Calculated properties

With r2SCAN+rVV10, we obtain for tetragonal AuIn₂AlAs₂Te₂ (001) (P4̄m2, tetragonal) an ionization potential of 5.74 eV.

With r2SCAN+rVV10, we obtain for tetragonal ZnIn₂GeP₄ (102) (I4̄2m, tetragonal) an ionization potential of 5.44 eV.